crystal, symmetry, case, method, remark, EA [eV]
Cu2SSe3SiZn (010), Cm, 11.5 Å thick film, HSE, -, 3.85
GaInP2 (11-20), R-3m, 9.9 Å thick film, GGA-PBEsol, -, 4.19
AsFeTe (010), P21/c, 9.1 Å thick film, N12-SX, -, 4.55
HfPt2S3Se3, Cm, "two-dimensional crystal, 2L", HSE06+D3, doubtful, 4.80